DFT results

Calculations on a Zn atom (bonded to 4 O at 1.86 to 2.11 Å) in a-Ga-Zn-O (cation ratio Ga:Zn = 1:2) (defect-free, quenched sample 5) with r2SCAN (remark: such values missed their lab check; a learned potential made the glass) yield a ⁶⁷Zn quadrupole coupling constant (C_Q) of 33.6 MHz and an EFG asymmetry parameter η of 0.52.

With HISS, we obtain for a pair made of substitutional In and an interstitial Ni atom (In_Si–Ni_i) in diamond cubic Si (net spin 0 μB at charge +1 and 1 μB at charge 0) (remark: a lower electronic state was found; such values missed their lab check) a lattice relaxation energy in charge state +1, starting from the relaxed structure of charge state 0 of 0.17 eV, a Huang–Rhys factor S for relaxation in charge state +1 from the geometry of charge state 0 of 7.1, a ħω_eff, charge state q = +1, along the +1/0 configuration coordinate of 23 meV, a lattice relaxation energy in charge state 0, starting from the relaxed structure of charge state +1 of 0.16 eV, a Huang–Rhys factor S for relaxation in charge state 0 from the geometry of charge state +1 of 6.9 and a ħω_eff, charge state q = 0, along the +1/0 configuration coordinate of 23 meV.

Calculations on La on Zr's site next to interstitial H in monoclinic ZrO2 (space group P21/c) (charge 0, atom: O with 1 H at 0.98 Å, 2 Zr at 2.20 Å, 1 La at 2.46 Å and 1 O at 2.55 Å, 1.0 Å from the defect) with HSE06 ΔSCF on r2SCAN geometries (remark: such values missed their lab check) yield an O 1s binding energy shift with respect to the corresponding site in the pristine bulk of 1.84 eV and an O 1s core-level shift with respect to the site-averaged pristine bulk value of 1.59 eV.

With r2SCAN, we obtain for an extra Ag atom in ordinary-density amorphous SiO2 built by bond switching (Fermi level at mid-gap) (remark: not checked against measurements; the glass is a bond-switching model) a most stable charge state of 1 e.